DFT results

Within r²SCAN, a (010) slab of intermetallic TaRu3Co2Al4 (Amm2) (6.3 Å thick layer) (remark: doubtful) is found to have a surface energy per unit area of 2.4 J/m^2.

A neutral La vacancy in LaYZnAl (F-43m) (32-atom cell, from the pure elements) was studied in TPSS (remark: doubtful: it includes the strain energy of another functional's geometry), where its E_form equals 2.4 eV.